Q: What does r2SCAN+rVV10 give for a freestanding ZrO$_{2}$ membrane with (100) faces and 6 cation layers, derived from the polar oIII polymorph (Pca2_1) (polar direction c, strained +3% along both in-plane directions, no surface passivation) (remark: the same calculation in HSE06 missed its lab check; it may have no barrier to the lower form; only metastable; the k-mesh can miss a band edge)?
A: The ionisation potential from the bulk valence band maximum at the higher-vacuum-level face is 7.54 eV and the ionisation potential from the bulk valence band maximum at the lower-vacuum-level face is 7.39 eV.

Q: What does one-shot HSE06 on r2SCAN+rVV10 orbitals and geometries give for a free-standing (111) film of 8 cation layers cut from polar orthorhombic (Pca21) HfO2 (polar axis c, with 4 × (O replaced by 2 F) on each face per 45 Å² cell) (remark: not checked against measurements; the k-mesh can miss a band edge)?
A: The ionization potential of the positively poled surface is 7.40 eV, the IP on the negative side of the polarization is 9.76 eV, the electron affinity E$_{vac}$ − E$_{C}$ on the side with positive bound polarization charge is 3.49 eV, the EA (negative polar face) is 5.85 eV and the calculated bandgap energy (counting any surface states) is 3.91 eV.

Q: What does one-shot HSE06 on r2SCAN+rVV10 orbitals and geometries give for a freestanding (010)-oriented monoclinic Hf$_{0.5}$Zr$_{0.5}$O$_{2}$ (P21/c) thin film with a thickness of 6 cation layers (Hf and Zr on alternating planes, each surface covered with 2 HF per 27 Å² cell) (remark: this method missed its lab check; sensitive to the arrangement of H; the k-mesh can miss a band edge)?
A: The E$_{vac}$ − E$_{VBM}$(bulk) averaged over both surfaces is 8.31 eV.